Simulation summary

formula, space group, case, theory, remark, γ_surf [J m⁻²]
PbTe, Fm-3m, "(110) surface, 9.0 Å film", LDA, -, 0.40
CoAu3Cu2Sn6, No. 164, "(10-10) slab, film thickness 3.6 Å", r2SCAN, doubtful: it includes the strain energy of another functional's geometry, 0.69
K2CuAs, Cmcm, "(010) surface, 19.1 Å film", PET-OMAD-S+D3(BJ) (machine-learned potential), -, 0.94
delta-WN, No. 187, "(11-20) slab, film thickness 8.5 Å", PBEsol, -, 2.02